[DFT (PBE)] zirconium oxysulfide (P-4m2) (remark: doubtful: it relaxed to a cell whose proportions differ from the given one's by over 8%): hole conductivity effective mass (directional harmonic mean) = 0.927 m₀
[DFT (PBE)] Pb₂Zr₂SSe₅ (Amm2): E_f = -0.91 eV/atom
[r2SCAN meta-GGA] Ga3SbS4 (I4/mmm), -4.5% biaxial strain in the (001) plane: lattice parameter a = 5.185 Å, lattice parameter c = 11.15 Å, D_calc = 5.085 g/cm³, mean distance to the closest neighbouring atom = 2.578 Å, min. S–1NN distance = 2.547 Å, longest center-to-vertex distance in the S coordination polyhedron = 3.030 Å
[DFT (PBE)] PtAgCu₂ (P2/m), +2% equibiaxial strain in (001): theoretical electronic band gap = 0.00 eV